Calculated properties

Crystal  Symmetry  Theory  Formation enthalpy [eV atom⁻¹]
AlAg₁₁GdAs₃Se₁₆  Pm, no. 6  r2SCAN+rVV10  -0.28